First-principles data

Q: What does HISS give for gallium on the arsenic site near the interface of Al₂O₃ on cation-terminated In₀.₅Ga₀.₅As(001) (8.0 Å into the In0.5Ga0.5As from interface 1, the upper cation-terminated (001) face of In0.5Ga0.5As against Al2O3, at a site bonded to 2 Ga + 2 In) (remark: one site in one model; one charge is only metastable; the same calculation in HSE06 missed its lab check)?
A: The transition level above valence band of In0.5Ga0.5As (+2/+1) is -0.31 eV and the transition level above valence band of In0.5Ga0.5As (-1/-2) is 0.94 eV.